Simulation summary

## C₅HfNb₂Si₂ (R3m, no. 160), -4.5% (0001) biaxial strain, out-of-plane dimension fixed
DFT-r2SCAN results
average nearest-neighbour interatomic distance: 1.925 Å
distance from carbon to the closest atom in its first coordination shell: 1.819 Å
longest C bond length in the first coordination shell: 2.165 Å

## B₃CsS₅ (P1, no. 1), uniaxial strain ∥ [100]: -1.5%
DFT-HSE06 results
calculated minimum vertical band gap: 3.534 eV
energy difference ΔE with respect to the unstrained lattice: 1.092 meV/atom
uniaxial stress σ (positive in tension): -0.829 GPa

## ordered Mg₀.₄Hg₀.₆Te (I4̄m2, no. 119), under biaxial strain of -0.8% in the (001) plane
DFT-PBEsol results
energy difference ΔE with respect to the unstrained lattice: 0.526 meV/atom
average in-plane normal stress (+ tensile, − compressive): -0.308 GPa

## ordered Sb₂S₀.₅Se₂.₅ (C2/m, no. 12), under biaxial strain of -1.2% in the (001) plane
DFT-r2SCAN results
DOS near E_F (about ±0.2 eV): 0.122 states/eV per atom
energy difference ΔE with respect to the unstrained lattice: 1.117 meV/atom
average in-plane normal stress (+ tensile, − compressive): -0.474 GPa